DFT results

trigonal Cs2BaMnBr6 (P-3m1) by GGA-PBEsol => polycrystalline shear modulus in the Voigt-Reuss-Hill approximation 5.66 GPa, polycrystalline Young's modulus (Hill) 14.01 GPa, elastic constant C11 16.30 GPa, elastic constant C12 5.34 GPa, elastic constant C13 3.05 GPa, elastic constant C33 25.72 GPa
PbSn2SSe2 (P-3m1) by TM (remark: doubtful: the cell isn't fully relaxed) => volume per atom 26.3 A^3/atom
MgCu2SiS3Se (Cm) by r²SCAN => calculated smallest valence-to-conduction band gap at the same k-point 1.890 eV
rhombohedral BaNiF6 (R-3m), uniaxial strain ∥ [1-100]: +2% by r²SCAN => lowest optical-branch frequency at the BZ center (negative for an imaginary mode) -37.90 cm⁻¹, average ε∞ 2.862, orientationally averaged refractive index in the long-wavelength limit 1.692
hexagonal Fe3GaSi2 (P6/mmm), -0.8% (0001) biaxial strain by r²SCAN => lattice parameter a 4.876 Å, unit-cell edge length c 3.883 Å, density 6.093 g/cm^3, mean nearest-neighbour (NN) spacing 2.405 Å, shortest bond length from Si to its first coordination sphere 2.398 Å, maximum distance from Si to its first-shell neighbors 2.398 Å
orthorhombic Ti2VC3 (Immm) by GGA-PBEsol => lowest optical-branch frequency at the BZ center (negative for an imaginary mode) 240.3 cm⁻¹, electron-phonon mass enhancement parameter λ 0.494, mean free path of electrons at 300 K 5.369 nm
orthorhombic Zr2RuSi2 (Immm) by GGA-PBEsol => lowest optical-branch frequency at the BZ center (negative for an imaginary mode) 148.3 cm⁻¹
trigonal CuPd2In3 (P-3m1) by HSE12s => lowest optical-branch frequency at the BZ center (negative for an imaginary mode) 62.17 cm⁻¹